First-principles data

Within rev-vdW-DF2, atomic I adsorbed on Si-terminated CoSi2(111) precovered with 0.7 iPr-dad per nm² (1.49 nm² cell, iPr-dad: 1,4-diisopropyl-1,4-diazabutadiene) (remark: this method missed its lab check on clean surfaces; the clean surface's cell may differ in width) is found to have a change in adsorption energy relative to the clean surface (positive = weaker binding) of -0.08 eV.
Within rev-vdW-DF2, SiH4 on Si-terminated Mo3Si(110) with 8.9 Cl atoms per nm² preadsorbed (cell cross-section 1.35 nm^2) (remark: this method missed its lab check on clean surfaces; it binds differently on the clean surface) is found to have a change in adsorption energy relative to the clean surface (positive = weaker binding) of 1.22 eV.
SiHI2 on Ni/Si-terminated NiSi(111) in the presence of preadsorbed chlorine (6.9 × 10¹⁴ atoms/cm²) (cell cross-section 1.16 nm^2) was studied in rev-vdW-DF2 (remark: this method missed its lab check on clean surfaces; an adsorbed state may be short-lived), where its change in adsorption energy relative to the clean surface (positive = weaker binding) equals 1.23 eV.
Within r²SCAN+rVV10//rev-vdW-DF2, a chemisorbed H atom on cyclopentadienyl-modified Ru(10-15) (1.8 ligands/nm²) (cell cross-section 1.69 nm^2) (remark: the same calculation in rev-vdW-DF2 missed its lab check on clean surfaces; the clean surface's cell may differ in width) is found to have a change in adsorption energy relative to the clean surface (positive = weaker binding) of 0.00 eV.
NH3* on Rh(211) at an EtCp precoverage of 1.7 nm⁻² (cell cross-section 1.78 nm^2) was studied in optB88-vdW//rev-vdW-DF2 (remark: the same calculation in rev-vdW-DF2 missed its lab check on clean surfaces; the clean surface's cell may differ in width), where its change in adsorption energy relative to the clean surface (positive = weaker binding) equals 0.22 eV.
Within RPBE//rev-vdW-DF2, H2 adsorbed on Mo(321) precovered with 2.4 (Cp) per nm² (1.67 nm² cell) (remark: the same calculation in rev-vdW-DF2 missed its lab check on clean surfaces; it may split as it lands; the layer has a lower arrangement that the search missed; the clean surface's cell may differ in width) is found to have a change in adsorption energy relative to the clean surface (positive = weaker binding) of 0.07 eV.
Within r²SCAN+rVV10//rev-vdW-DF2, PF3/SiCl-covered δ-Ni2Si(100) (b < a < c, Ni-terminated, 8.6 SiCl/nm²) (cell cross-section 1.05 nm^2) (remark: the same calculation in rev-vdW-DF2 missed its lab check on clean surfaces; the layer rearranges into a lower form than its reference; it binds differently on the clean surface) is found to have a change in adsorption energy relative to the clean surface (positive = weaker binding) of 1.80 eV.
Within rev-vdW-DF2, Si2Cl6 adsorbed on a silicon-terminated C54 TiSi2(111) surface already carrying 1.7 C6H6 per square nanometer (cell cross-section 1.82 nm^2) (remark: this method missed its lab check on clean surfaces; the clean surface's cell may differ in width) is found to have a change in adsorption energy relative to the clean surface (positive = weaker binding) of -0.23 eV.
Within rev-vdW-DF2, MoF6 adsorbed on Si-terminated tetragonal MoSi2(112) precovered with 3.2 N(CH3)2 per nm² (1.24 nm² cell) (remark: this method missed its lab check on clean surfaces; a ligand has nearly left the adsorbed molecule) is found to have a change in adsorption energy relative to the clean surface (positive = weaker binding) of -0.05 eV.
Within r²SCAN+rVV10//rev-vdW-DF2, Cu(dmap)2 adsorbed on Al-terminated θ-CuAl2(001) precovered with 1.1 dmap per nm² (1.83 nm² cell, dmap: 1-dimethylamino-2-propoxide) (remark: the same calculation in rev-vdW-DF2 missed its lab check on clean surfaces; the surface itself rearranges; a bond is so stretched that an adsorbate may be little more than its pieces; the clean surface was searched harder than the layer; it binds differently on the clean surface) is found to have a change in adsorption energy relative to the clean surface (positive = weaker binding) of 0.77 eV.
Within optB88-vdW//rev-vdW-DF2, Ru(C6H6)(chd) adsorbed on Al-terminated RuAl(100) precovered with 16.1 H per nm² (1.61 nm² cell, chd: 1,3-cyclohexadiene) (remark: the same calculation in rev-vdW-DF2 missed its lab check on clean surfaces; it binds differently on the clean surface) is found to have a change in adsorption energy relative to the clean surface (positive = weaker binding) of -0.96 eV.
N2H4 adsorbed on Ir(111) precovered with 2.5 Me-amd per nm² (1.61 nm² cell, Me-amd: N,N'-dimethylacetamidinate) was studied in rev-vdW-DF2 (remark: this method missed its lab check on clean surfaces; the clean surface's cell may differ in width), where its change in adsorption energy relative to the clean surface (positive = weaker binding) equals 0.45 eV.
Within rev-vdW-DF2, Ni(Me-amd)2 adsorbed on Al/Ni-terminated NiAl(110) precovered with 2.4 Me-amd per nm² (1.64 nm² cell, Me-amd: N,N'-dimethylacetamidinate) (remark: this method missed its lab check on clean surfaces; an adsorbed state may be short-lived; it binds differently on the clean surface) is found to have a change in adsorption energy relative to the clean surface (positive = weaker binding) of 1.64 eV.
Within r²SCAN+rVV10//rev-vdW-DF2, SiH2Cl2(ads) on NbSi2(10-12) with Si termination and a precoverage of 13.7 Si/nm² (cell cross-section 1.53 nm^2) (remark: the same calculation in rev-vdW-DF2 missed its lab check on clean surfaces; an adsorbed state may be short-lived; the layer has a lower arrangement that the search missed; it binds differently on the clean surface) is found to have a change in adsorption energy relative to the clean surface (positive = weaker binding) of 0.50 eV.
Within rev-vdW-DF2, Si2Cl6 adsorbed on Si-terminated PtSi(011) (axes b < a < c) precovered with 17.7 Pt per nm² (1.58 nm² cell) (remark: this method missed its lab check on clean surfaces; it binds differently on the clean surface) is found to have a change in adsorption energy relative to the clean surface (positive = weaker binding) of -0.26 eV.
Within rev-vdW-DF2, SiH3CH3 adsorbed on Co/Si-terminated CoSi(100) precovered with 1.9 ethylcyclopentadienyl groups per square nanometre (cell cross-section 1.56 nm^2) (remark: this method missed its lab check on clean surfaces; it may split as it lands; the clean surface's cell may differ in width) is found to have a change in adsorption energy relative to the clean surface (positive = weaker binding) of 0.06 eV.